First-principles data

Formula & Case & Theory & Ir 5d character of the added electron's orbital after structural rearrangement of the anion [%] & C 2p character of the added electron's orbital after structural rearrangement of the anion [%] & rms radius of the added electron's orbital after rearrangement of the anion [angstrom] \\
\hline
gaseous IrCp(vtms) & name: (cyclopentadienyl)(vinyltrimethylsilane)iridium & ωB97M-V//ωB97X-D3(BJ) & 56 & 34 & 1.9 \\